Computed values

ordered La2PtPdAs1.5P0.5 in No. 8 (Cm order) was studied in HSE06 (remark: doubtful: it includes the strain energy of another functional's geometry), where its energy relative to the Imm2 order equals -5.395 meV/atom.